First-principles data

AuAl in Pnma, substitutional silver on the gold site, 25% Ag doping; LDA (remark: doubtful: the cells may differ in a second way, such as a distortion that only some of them made, so their differences needn't come from the stated change); mean density of states in a window of roughly ±0.4 eV centred on EF 0.229 states/eV per atom
Ag₂Cr₃TaS₈ in R-3m, neutral silver antisite on the sulfur site (next to 1 Ag, 2 Cr and 1 Ta), 28-atom supercell; GGA-PBEsol; mean density of states in a window of roughly ±0.4 eV centred on EF 0.259 states/eV per atom; near-EF spin polarization 3.36 %; total magnetic moment per cell 16.94 Bohr magnetons; largest single-site spin moment (m_max) 2.757 Bohr magnetons
SrPdRhGe₂ in P4/nmm, neutral germanium antisite on the rhodium site, 30-atom supercell; HSEsol; mean density of states in a window of roughly ±0.4 eV centred on EF 0.354 states/eV per atom
Ta7Nb9 in Pm-3m, neutral Nb vacancy (next to 1 Nb and 7 Ta), 32-atom cell; r²SCAN; mean density of states in a window of roughly ±0.4 eV centred on EF 1.241 states/eV per atom
TaNb₃Mo₄ in Pmmm, neutral molybdenum antisite on the niobium site (site 1 of 2), 32-atom supercell; r²SCAN; mean density of states in a window of roughly ±0.4 eV centred on EF 0.652 states/eV per atom
Pt5NiCu6 in Immm; GGA-PBEsol; mean density of states in a window of roughly ±0.4 eV centred on EF 1.187 states/eV per atom; shear modulus (VRH average) 65.13 GPa; VRH Young's modulus 177.9 GPa; Poisson's ratio νH in the Hill approximation 0.366; longitudinal sound velocity vl (polycrystalline) 4.506 km/s; S-wave velocity of the polycrystalline material 2.072 km/s
Ba₂Pt₄Ga₃Sb in C222, neutral antimony antisite on the platinum site (site 1 of 3), 30-atom supercell; HISS; mean density of states in a window of roughly ±0.4 eV centred on EF 0.309 states/eV per atom
Y2Pt3CuGa4 in P-4m2; HSE06; mean density of states in a window of roughly ±0.4 eV centred on EF 0.431 states/eV per atom
divanadium phosphide (V₂P) in Pnma, substitutional niobium on the vanadium site (13-fold site), 6.25% Nb doping; HSE06; mean density of states in a window of roughly ±0.4 eV centred on EF 0.521 states/eV per atom
La₂Pt₃SnSi₄ in C222, substitutional lead on the silicon site (site 2 of 3), on 1 of 12 sublattice sites; r²SCAN; mean density of states in a window of roughly ±0.4 eV centred on EF 0.315 states/eV per atom
ThCuAsO in P4/nmm, substitutional yttrium on the thorium site, on 1 of 8 sublattice sites; HSE06; mean density of states in a window of roughly ±0.4 eV centred on EF 0.075 states/eV per atom
Ti₄N in Pm-3m, neutral titanium-site vacancy (12-fold site), 35-atom supercell; r2SCAN+D3(BJ)-ATM; mean density of states in a window of roughly ±0.4 eV centred on EF 0.904 states/eV per atom
NiAl7 in Fm-3m, Sn substituting for Al (next to 12 Al), 1 in 28; HSE12s; mean density of states in a window of roughly ±0.4 eV centred on EF 0.346 states/eV per atom
ZrRhNiIn in F-43m, substitutional cadmium on the indium site, on 1 of 8 sublattice sites; vdW-DF3-opt2; mean density of states in a window of roughly ±0.4 eV centred on EF 0.783 states/eV per atom
W₃Mo₂GeSi₉ in Fmm2, neutral molybdenum-site vacancy, 45-atom supercell; GGA-PBEsol; mean density of states in a window of roughly ±0.4 eV centred on EF 0.145 states/eV per atom
Cr₄SbSe₈ in R-3m, substitutional sulfur on the selenium site (3-fold site), on 1 of 16 sublattice sites; LDA; mean density of states in a window of roughly ±0.4 eV centred on EF 0.457 states/eV per atom; near-EF spin polarization 88.20 %; total magnetic moment per cell 22.12 Bohr magnetons; largest single-site spin moment (m_max) 3.379 Bohr magnetons